compound	system	method	remark	result
OH adsorbate on the silicon-terminated (110) face of Mo3Si already covered by 14.8 additional silicon atoms per square nanometer	periodic surface cell of 1.35 square nanometres	r²SCAN+rVV10//rev-vdW-DF2	the same calculation in rev-vdW-DF2 missed its lab check on clean surfaces; the layer has a lower arrangement that the search missed	formation energy (against H2O(g) and H2(g)) -0.99 eV; change in adsorption energy from the clean surface (positive if weaker) -0.16 eV
O vacancy near the interface of orthorhombic HfO2(100) on amorphous Al2O3	1.9 Å into the amorphous Al2O3 from interface 2, at a site bonded to 3 Al, Fermi level at the VBM of orthorhombic HfO2, against O2 molecules	DFT-HSE06	one site in one model; not converged with the cell's size; not checked against measurements	formation energy (charge +1) 3.32 eV; formation energy (charge 0) 6.32 eV
O interstitial near the interface between Al2O3 and Ga-terminated GaAs(001)	6.2 Å into the amorphous Al2O3 from interface 1, the upper cation-terminated (001) face of GaAs against Al2O3, bonded to 1 Al + 1 O at charge 0, bonded to 3 Al at charge -2, Fermi level at the VBM of GaAs, against O2 molecules	DFT-HSE06	one site in one model; not checked against measurements	formation energy (charge 0) 0.62 eV
interstitial O near the SiO2/Si0.5Ge0.5(001) interface, with Si0.5Ge0.5 strained to match Si	0.8 Å into the Si0.5Ge0.5 from interface 2, bonded to 2 Si at charge 0, bonded to 2 Si at charge -2, Fermi level at the VBM of Si0.5Ge0.5, against O2 molecules	DFT-HSE06	one site in one model; the defect moves or rebonds away from this site; not converged with the cell's size; not checked against measurements	formation energy (charge 0) -4.08 eV
Ni(cyclo[C(CHCH3)CHCHCHCH]) adsorbed on Ni-terminated δ-Ni2Si(100) (axes b < a < c) precovered with 15.3 Si per nm²	1.05 nm² cell	RPBE//rev-vdW-DF2	the same calculation in rev-vdW-DF2 missed its lab check on clean surfaces	formation energy (against Ni(s), CH4(g) and H2(g)) 7.81 eV
interstitial O2 molecule in amorphous In-Ga-Zn oxide (In:Ga:Zn = 2:1:2)	adjacent to a void, where the charge 0 state is a triplet O2 molecule with no metal bound to either O, Fermi energy at the conduction band edge, relative to gaseous O2	DFT-HSE06	a learned potential made the glass; not checked against measurements, and a related check on crystals missed; without dispersion; one site in one model; includes a lasting rearrangement of the glass	formation energy (charge 0) 1.30 eV
CHOH adsorbed on Rh(211) already carrying 2.8 CH2CHCH2 adsorbates per square nanometre	periodic surface cell of 1.07 square nanometres	r²SCAN+rVV10//rev-vdW-DF2	the same calculation in rev-vdW-DF2 missed its lab check on clean surfaces; the slab's lower magnetic state isn't used	formation energy (against CH4(g), H2O(g) and H2(g)) 1.22 eV
ZrCpCl adsorbed on Al-terminated D023-ZrAl3(110)	-	RPBE//rev-vdW-DF2	the same calculation in rev-vdW-DF2 missed its lab check	formation energy (against Zr(s), CH4(g), HCl(g) and H2(g)) 3.14 eV